Simulation summary

reaction HCOOH* → HCO* + OH* on Ru(0001) precovered with 1.3 PhEt per nm², 1.59 nm² cell, PhEt: ethylbenzene by RPBE//rev-vdW-DF2 (remark: an adsorbed state may be short-lived) -> reverse activation barrier from the separately adsorbed products 0.76 eV
conversion of surface-bound SiH₄ to surface-bound SiH₃ and one H adatom on Rh(111) with acac preadsorbed at an areal density of 1.3 nm⁻², 1.57 nm² cell, acac: acetylacetonate by r²SCAN+rVV10//rev-vdW-DF2 (remark: the same calculation in rev-vdW-DF2 missed its lab check on clean surfaces' barriers; a bond is so stretched that an adsorbate may be little more than its pieces; an adsorbed state may be short-lived; the path may rise further; only an estimate, as no saddle converged; the slab's lower magnetic state isn't used; further bonds break past the saddle) -> reverse activation barrier from the separately adsorbed products 2.99 eV
the reaction SiH4* → SiH3* + H* on Mo(110) precovered with 3.6 Br per nm², 1.12 nm² cell by r²SCAN+rVV10//rev-vdW-DF2 (remark: the same calculation in rev-vdW-DF2 missed its lab check on clean surfaces' barriers; an adsorbed state may be short-lived) -> reverse activation barrier from the separately adsorbed products 0.63 eV
the reaction MoO2Br2* + Si* → MoO2Br* + SiBr* on Si-terminated tetragonal MoSi2(112) precovered with 12.1 O per nm², 1.24 nm² cell by optB88-vdW//rev-vdW-DF2 (remark: the same calculation in rev-vdW-DF2 missed its lab check on clean surfaces' barriers; the surface itself rearranges; the layer has a lower arrangement that the search missed; the barrier may be too high, as the path starts above the reactants' lowest state; the saddle has no imaginary mode on a rigid slab; the layer rearranges into a higher form than its reference, and a lower one may exist; may include a further rebuilding of the surface) -> reverse activation barrier from the separately adsorbed products 3.28 eV
reaction HCl* + O* → OH* + Cl* on Al-terminated θ-CuAl2(001) precovered with 13.7 O per nm², cell cross-section 1.46 nm^2 by RPBE//rev-vdW-DF2 (remark: the surface itself rearranges; the layer rearranges into a lower form than its reference; the layer has a lower arrangement that the search missed; the layer rearranges into a higher form than its reference, and a lower one may exist; may include a further rebuilding of the surface; the path may rise further; only an estimate, as no saddle converged) -> reverse activation barrier from the separately adsorbed products 2.97 eV
O–O bond breaking (O₂* → 2 O*) on Ir(111) at an acac precoverage of 1.9 per nm², 1.61 nm² cell, acac: acetylacetonate by RPBE//rev-vdW-DF2 (remark: the barrier may be too high, as the path starts above the reactants' lowest state; the top lies below the separated reactants or products) -> reverse activation barrier from the separately adsorbed products 2.38 eV